Simulation summary

DFT-PBE run on PbGe (lead germanide) (space group F-43m), (1 1 0)-oriented surface, t_film = 18.2 Å finished: electron work function = 4.28 eV
DFT-PBE run on sodium bismuth disulfide, slab cut parallel to the (11-20) plane, thickness ≈ 8 Å, indexed as {110} in the underlying cubic cell, Ti substituted for the outermost Bi finished: electron work function = 3.48 eV
vdW-DF-C09 run on Pt2GeSi (space group Pmma), (100) surface, 4.9 Å film finished: electron work function = 4.86 eV
DFT-PBE run on chromium(III) nitride (11-20) surface (space group P-6m2), t_film = 6.6 Å (remark: doubtful) finished: electron work function = 4.50 eV
DFT-PBEsol run on CsCl-type AgY (1 1 0) surface, t_film = 15.2 Å finished: electron work function = 3.39 eV
DFT-PBEsol run on FeB-type titanium monosilicide (1 0 0) surface (space group Pnma), t_film = 12.9 Å finished: electron work function = 2.98 eV
DFT (LDA) run on hexagonal tungsten silicide (0001) surface, t_film = 11.0 Å finished: electron work function = 4.59 eV; vs experimental value: WSi2 (I4/mmm): work function 4.7 eV (approximate mid-value of reported values)
PBE+D3(BJ) run on indium sesquitelluride (space group R-3m), 2D sheet, 1 layer thick finished: electron work function = 5.32 eV
DFT (LDA) run on intermetallic AuPdZn2 (1 1 0) surface (space group Fm-3m), t_film = 6.6 Å finished: electron work function = 4.73 eV
DFT-PBEsol run on TiNiSi2 (titanium nickel silicide) (space group Pmn2_1), (1 0 0)-oriented surface, t_film = 7.6 Å finished: electron work function = 4.35 eV
DFT-PBE run on orthorhombic TiNiSi (space group Pnma), (010) surface, 3.6 Å film finished: electron work function = 4.17 eV
DFT (LDA) run on AsNi2P (11-20) surface (space group P-6m2), t_film = 5.2 Å finished: electron work function = 5.06 eV
DFT (LDA) run on Pt3SSe2Te3 (space group P3m1), 2D sheet, 1 layer thick (remark: doubtful) finished: electron work function = 5.29 eV
DFT-PBEsol run on C2GeSn (11-20) surface (space group R3m), t_film = 5.1 Å finished: electron work function = 4.39 eV
WC run on BaCo2As2 (barium cobalt arsenide) (space group I4/mmm), (1 0 1)-oriented surface, t_film = 7.4 Å finished: electron work function = 3.41 eV
DFT-PBE run on L10 NiPd (1 1 0) surface, t_film = 11.5 Å finished: electron work function = 4.93 eV
DFT (LDA) run on CdI2-type FeBr2 (space group P-3m1), sheet, 2 layers finished: electron work function = 5.13 eV
DFT-PBE run on TiAl4 (space group Immm), (001) surface, 21.1 Å film finished: electron work function = 4.64 eV
DFT-PBEsol run on elemental rhodium, slab cut parallel to the (111) plane, thickness t ≈ 11 Å finished: electron work function = 5.31 eV
DFT-PBE run on PtPdSi (platinum palladium silicide) (space group I-4m2), (1 0 0)-oriented surface, t_film = 10.1 Å finished: electron work function = 5.03 eV
DFT-PBEsol run on intermetallic AgNiCuAl (1 1 0) surface (space group P4mm), t_film = 4.1 Å finished: electron work function = 4.47 eV
RPBE run on MnP-type nickel monosilicide (0 0 1) surface, t_film = 5.5 Å finished: electron work function = 4.02 eV; vs experimental value: NiSi (Pnma): work function 4.84 eV
r2SCAN+D3(BJ) run on face-centered cubic strontium (0 0 1) surface, t_film = 15.0 Å finished: electron work function = 2.57 eV; vs experimental value: Sr (fcc, Fm-3m): work function 2.59 eV
DFT-PBE run on intermetallic ZrNi, slab cut parallel to the (010) plane, t ≈ 10 Å, outermost Zr atoms replaced with Ti finished: electron work function = 3.99 eV
DFT (LDA) run on 3R-NbS2 (space group R3m), sheet, 3 layers finished: electron work function = 6.37 eV
DFT (LDA) run on CoCu2, (0001) film, about 13 Å thick ({111} on the underlying cubic axes), with Ag for the outermost Cu finished: electron work function = 5.30 eV
rev-vdW-DF2 run on hafnium(III) nitride (11-20) surface (space group P6_3mc), t_film = 8.6 Å finished: electron work function = 3.73 eV; vs experimental value: HfN (Fm-3m): work function 3.7 eV
DFT-PBEsol run on D022 NbPd3 (space group I4/mmm), (100) surface, 3.9 Å film finished: electron work function = 4.95 eV
DFT (LDA) run on LaB6 (space group Pm-3m), (111) surface, 11.9 Å film finished: electron work function = 4.28 eV; vs experimental value: work function 2.9 eV (single crystal, (111) face, thermionic and retarding methods)
DFT-PBEsol run on VNbO4 (vanadium niobium oxide) (space group P-42_1m), (1 0 0)-oriented surface, t_film = 7.0 Å finished: electron work function = 5.24 eV
AM05 run on TiSnTe4 (titanium tin telluride) (space group Imma), (1 1 0)-oriented surface, t_film = 11.4 Å finished: electron work function = 4.63 eV
optB88-vdW run on NbVC (niobium vanadium carbide) (space group P2_1/m), (0 1 0)-oriented surface, t_film = 4.5 Å finished: electron work function = 3.83 eV